First-principles data

Calculations on a Zn atom (bonded to 4 O; 4.00 Å from the defect) at an O vacancy holding two H (charge +2; as one H on metal and a hydroxyl; the missing O was bonded to 2 In and 2 Zn; nearest metals Zn at 1.9 Å, In at 2.2 Å, In at 2.5 Å, Zn at 2.6 Å and Ga at 3.3 Å) in amorphous phase of In-Ga-Zn-O with 1:1:2 cation stoichiometry with r2SCAN (remark: such values missed their lab check; a learned potential made the glass) yield a zinc-67 quadrupolar coupling C_Q of 45.6 MHz and a η (EFG) of 0.11.
With r2SCAN, we obtain for a Zn atom (bonded to 4 O; 2.38 Å from the defect) at interstitial H (charge -1; as a hydroxyl; nearest metals Zn at 2.4 Å, Zn at 2.4 Å, In at 2.6 Å, In at 2.7 Å and Ga at 3.1 Å) in amorphous phase of In-Ga-Zn-O with 5:1:6 cation stoichiometry (remark: such values missed their lab check; a learned potential made the glass; it may ionize in a larger cell; metals trap two of the electrons, and in HSE06 such forms are almost never as stable as charge +1) a zinc-67 quadrupolar coupling C_Q of 19.0 MHz and a η (EFG) of 0.51.
With LAK on r2SCAN geometries, we obtain for a Zn atom (bonded to 4 O at 1.92 to 2.00 Å) (the higher in coupling of 2 such) in amorphous In-Zn-O with In:Zn = 1:2 (defect-free, melt-quenched sample 3) (remark: such values missed their lab check; a learned potential made the glass) a zinc-67 quadrupolar coupling C_Q of 13.5 MHz.
With r2SCAN, we obtain for a Zn atom (bonded to 4 O; 3.84 Å from the defect) at an O vacancy with one H 2.1 Å away (charge -1; as H on metal; the missing O was bonded to 1 Ga and 2 Zn; the metals nearest to the vacant site are Ga at 1.4 Å, Zn at 1.7 Å, Zn at 1.7 Å, Zn at 2.9 Å and Ga at 3.2 Å) in amorphous Ga-Zn oxide (Ga:Zn = 1:5) (remark: such values missed their lab check; a learned potential made the glass; metals trap two of the electrons, and in HSE06 such forms are almost never as stable as charge +1; the sign means little, as η is near 1) a zinc-67 quadrupolar coupling C_Q of 26.6 MHz and a η (EFG) of 0.93.
Calculations on a Zn atom (bonded to 3 O; to 5 O without the defect; 2.27 Å from the defect) at an O vacancy with one H 4.0 Å away (charge +1; as H on metal; the missing O was bonded to 1 In and 2 Zn; the metals nearest to the vacant site are Zn at 1.8 Å, In at 2.2 Å, Zn at 2.3 Å, In at 2.8 Å and Ga at 3.1 Å) in melt-quenched amorphous InGaZnO4 (quench rate 270 K/ps) with LAK on r2SCAN geometries (remark: such values missed their lab check; a learned potential made the glass; includes a lasting rearrangement of the glass) yield a zinc-67 quadrupolar coupling C_Q of 49.0 MHz.
Calculations on a Zn atom (bonded to 4 O; 3.65 Å from the defect) at interstitial H (charge -1; as H on metal; nearest metals Zn at 1.7 Å, Zn at 1.7 Å, Zn at 2.5 Å, Zn at 2.7 Å and In at 3.0 Å) in amorphous In-Ga-Zn oxide (In:Ga:Zn = 2:1:3) with r2SCAN (remark: such values missed their lab check; a learned potential made the glass; usually not the lowest form at this charge; includes a lasting rearrangement of the glass) yield a zinc-67 quadrupolar coupling C_Q of 36.6 MHz and a η (EFG) of 0.30.
Calculations on a Zn atom (bonded to 4 O; 3.39 Å from the defect) at an O vacancy (charge +2; the missing O was bonded to 4 In; nearest metals In at 2.6 Å, In at 2.7 Å, In at 2.7 Å, In at 2.8 Å and Zn at 3.4 Å) in amorphous In-Zn oxide (In:Zn = 1:1) with LAK on r2SCAN geometries (remark: such values missed their lab check; a learned potential made the glass; includes a lasting rearrangement of the glass) yield a zinc-67 quadrupolar coupling C_Q of 18.8 MHz.
Calculations on a Zn atom (bonded to 4 O; 3.64 Å from the defect) at an O vacancy with one H 3.7 Å away (charge -1; as H on metal; the missing O was bonded to 4 Zn; the metals nearest to the vacant site are Zn at 1.3 Å, Zn at 1.7 Å, Zn at 1.7 Å, Zn at 2.8 Å and In at 3.3 Å) in amorphous In-Zn-O with In:Zn = 1:3 with HSE06 on r2SCAN geometries (remark: such values missed their lab check; a learned potential made the glass; it may ionize in a larger cell; metals trap two of the electrons, and in HSE06 such forms are almost never as stable as charge +1; includes a lasting rearrangement of the glass) yield a zinc-67 quadrupolar coupling C_Q of 28.7 MHz.
With r2SCAN, we obtain for a Zn atom (neighbours O at 2.04, 2.05, 2.05 and 2.27 Å; H at 1.92 Å; nearest metal In at 3.13 Å; 1.92 Å from the defect) at interstitial H (charge -1; as H on metal; nearest metals Zn at 1.9 Å, In at 1.9 Å, In at 2.1 Å, In at 3.1 Å and In at 3.2 Å) in amorphous phase of In-Ga-Zn-O with 3:1:1 cation stoichiometry (remark: such values missed their lab check; a learned potential made the glass; usually not the lowest form at this charge; includes a lasting rearrangement of the glass) a zinc-67 quadrupolar coupling C_Q of 19.9 MHz and a η (EFG) of 0.64.
Calculations on a Zn atom (bonded to 4 O at 1.93 to 2.11 Å) in amorphous In-Zn-O with In:Zn = 1:5 (defect-free, melt-quenched sample 5) with LAK on r2SCAN geometries (remark: such values missed their lab check; a learned potential made the glass) yield a zinc-67 quadrupolar coupling C_Q of 21.9 MHz.
With r2SCAN, we obtain for a Zn atom (bonded to 5 O; 3.51 Å from the defect) at interstitial H (charge +1; as a hydroxyl; nearest metals In at 2.5 Å, Ga at 2.5 Å, In at 2.6 Å, In at 2.7 Å and Zn at 2.8 Å) in amorphous In-Ga-Zn oxide (In:Ga:Zn = 3:1:2) (remark: such values missed their lab check; a learned potential made the glass) a zinc-67 quadrupolar coupling C_Q of -16.1 MHz and a η (EFG) of 0.87.
Calculations on a Zn atom (bonded to 4 O; 3.71 Å from the defect) at an O vacancy holding two H (charge 0; as two H on metals; the missing O was bonded to 4 Zn; nearest metals Zn at 1.6 Å, Zn at 1.8 Å, Zn at 2.3 Å, Zn at 2.6 Å and Zn at 3.4 Å) in amorphous Ga-Zn-O with Ga:Zn = 1:2 with r2SCAN (remark: such values missed their lab check; a learned potential made the glass) yield a zinc-67 quadrupolar coupling C_Q of 15.7 MHz and a η (EFG) of 0.86.